- bare W(110), reaction AcOH → OAc* + H* (by O-H scission; AcOH = acetic acid), 1.13 nm² cell: r²SCAN+rVV10 Bader charge on the reacting H atom in the transition state 0.10 e
- zinc-blende SiGe (space group F-43m), B on Ge's site next to a vacancy of Si, an ordered alloy, in its lowest form at each charge: r2SCAN (remark: the spin is unsure; not checked against measurements) lowest diagonal component of the elastic dipole tensor in its principal axes, for charge state -1 and a Fermi level at the valence band edge (positive if it swells the crystal) -14.5 eV, elastic dipole P_mid (intermediate eigenvalue, positive for outward expansion of the crystal), charge -1, EF = VBM -14.5 eV, highest elastic dipole principal value for the defect with charge -1, Fermi level at the top of the valence band (expansion positive) -7.6 eV
- Ag_2/graphene, unreacted with the surface: PBEsol (remark: the same calculation in r2SCAN+rVV10 missed its lab check) energy of the heaped or upright form less the flat-lying form -0.24 eV
- In-Ga-Zn oxide (amorphous, 1:3:2 metal atomic ratio), In atom (neighbours O at 2.07, 2.15, 2.21, 2.23 and 2.24 Å; nearest metal Zn at 3.16 Å; 5.44 Å from the defect) at an O vacancy (charge +1; the missing O was bonded to 1 In, 1 Ga and 1 Zn; nearest metals In at 2.3 Å, Zn at 2.3 Å, Ga at 2.6 Å, Zn at 3.2 Å and Ga at 3.6 Å): HSE06 on r²SCAN geometries (remark: not checked against measurements; a learned potential made the glass; it may ionize in a larger cell; this method's Ga and In couplings were 30 to 70% too small in two measured radicals; the isotropic part lacks core polarization; this form is never the stable one in HSE06) ¹¹⁵In isotropic hyperfine coupling constant 87.0 MHz, ¹¹⁵In hyperfine coupling tensor principal component (smallest in magnitude) 86.0 MHz, principal value of A(¹¹⁵In) with the second-largest magnitude 86.0 MHz, ¹¹⁵In A-tensor principal value (largest by absolute value) 88.0 MHz